[HISS] Ta2CN (Cmc21, orthorhombic), (110) surface, film thickness 4.1 Å: theoretical bandgap energy = 0.00 eV